Crystal & Space group & Method & Remark & Mean distance from the Lu site to its first shell of neighbours [Å] \\
\hline
GaLuO₃ & Cm, monoclinic & DFT (PBE) & doubtful: the cells may differ in a second way, such as a distortion that only some of them made, so their differences needn't come from the stated change & 2.253 \\
Lu2AlGaO6 & Cm & DFT (PBEsol) & - & 2.167 \\